Calculations on the dissociation of ReS3⁻ into ReS2⁻ and S in the gas phase with ωB97M-V//ωB97X-D3(BJ) (remark: not checked against measurements; unsure, as CCSD(T) disagrees) yield a dissociation energy at 0 K of 5.48 eV.